Computed values

Formula  Space group  Functional  Result
Ge4S2SeTe  Pm, #6  r²SCAN+rVV10  mean interatomic distance between sulfur and its 3 nearest neighbouring atoms 2.454 Å
ordered MoSe0.5S1.5  Cm, #8  PBE+D3(BJ)  mean interatomic distance between sulfur and its 3 nearest neighbouring atoms 2.400 Å; mean interatomic distance between selenium and its 3 nearest neighbouring atoms 2.524 Å
NbSnSe2S2  P2/m  PBE+D3(BJ)  mean interatomic distance between sulfur and its 3 nearest neighbouring atoms 2.550 Å; mean interatomic distance between selenium and its 3 nearest neighbouring atoms 2.676 Å
Hf3ZrTe4SSe3  Cm, #8  r²SCAN+D3(BJ)  mean interatomic distance between sulfur and its 3 nearest neighbouring atoms 2.563 Å; mean interatomic distance between tellurium and its 3 nearest neighbouring atoms 2.877 Å